First-principles data

We ran r2SCAN on ScZr3Rh12 (P4/mmm) and found that its mean Sc Bader volume is 9.3 Å³, its mean Zr Bader volume is 11.7 Å³ and its mean Rh Bader volume is 16.4 Å³. We ran r2SCAN+rVV10 on TaNiTe<sub>5</sub> (#63) and found that its mean Ni Bader volume is 12.4 Å³, its mean Ta Bader volume is 14.7 Å³ and its mean Te Bader volume is 31.9 Å³. We ran r2SCAN on LaPd3Zn2 (P6/mmm) and found that its mean La Bader volume is 22.2 Å³, its mean Pd Bader volume is 19.7 Å³ and its mean Zn Bader volume is 13.3 Å³. When Hf<sub>2</sub>VCo<sub>3</sub> (#166) is calculated with r2SCAN, the mean Hf Bader volume is 13.6 Å³, the mean V Bader volume is 11.1 Å³ and the mean Co Bader volume is 14.8 Å³.